At the PET-OMat-S (machine-learned potential) level, TaZnAl in P4/nmm shows a Hill-averaged shear modulus GH of 54.73 GPa, a Young's modulus (Voigt–Reuss–Hill average) of 142.9 GPa, a C11 of 157.3 GPa, a C12 of 114.6 GPa, a C13 of 77.98 GPa and a C33 of 256.0 GPa.

At the PET-OMAD-S (machine-learned potential) level, Pt2CuAl6 in P-3m1 shows a Hill-averaged shear modulus GH of 42.17 GPa, a Young's modulus (Voigt–Reuss–Hill average) of 112.2 GPa, a C11 of 166.6 GPa, a C12 of 80.32 GPa, a C13 of 77.24 GPa and a C33 of 186.5 GPa.

According to MACE-MPA-0 (machine-learned potential), Mg2Zn3Se5 in I4/mmm has a Hill-averaged shear modulus GH of 37.96 GPa, a Young's modulus (Voigt–Reuss–Hill average) of 95.81 GPa, a C11 of 120.5 GPa, a C12 of 39.37 GPa, a C13 of 42.51 GPa and a C33 of 113.7 GPa.

At the SevenNet-0 (machine-learned potential) level, Hg2MgSe2Te in Immm shows a Hill-averaged shear modulus GH of 13.86 GPa, a Young's modulus (Voigt–Reuss–Hill average) of 38.22 GPa, a Voigt-Reuss-Hill Poisson ratio ν_VRH of 0.379, a longitudinal sound speed in the polycrystalline material of 3.019 km/s, a transverse acoustic velocity vT in polycrystalline form of 1.334 km/s and a Debye temperature from elastic constants of 152.8 K.